| Compound | Space group | Case | Method | Result |
|---|---|---|---|---|
| Hf2N2O | P21/m, #11 | substitutional As on the N site (4-fold site), 1 out of 16 | r2SCAN meta-GGA | lattice constant a 4.226 angstrom; b-axis length 3.483 angstrom; lattice parameter c 8.829 angstrom; volumetric strain based on volume per atom 3.010 % |
| Rb2Zn3S4 | Ibam, #72 | substitutional Te on the S site, 1 out of 16 | HSE06 hybrid DFT | lattice constant a 5.847 angstrom; b-axis length 11.25 angstrom; lattice parameter c 13.78 angstrom; ⟨d⟩ from the doped site to its 3 NNs 2.658 angstrom; volumetric strain based on volume per atom 2.528 % |
| Cu9Sn2Sb | C2/m, #12 | substitutional Ag on the Cu site (site 1 of 4), 1 out of 36 | r2SCAN meta-GGA | lattice constant a 5.484 angstrom; b-axis length 5.482 angstrom; lattice parameter c 11.74 angstrom; ⟨d⟩ from the doped site to its 12 NNs 2.784 angstrom; volumetric strain based on volume per atom 0.984 % |
| InGa7Se5S3 | P3m1, #156 | - | r2SCAN+D3(BJ) | lattice constant a 3.725 angstrom; lattice parameter c 31.92 angstrom |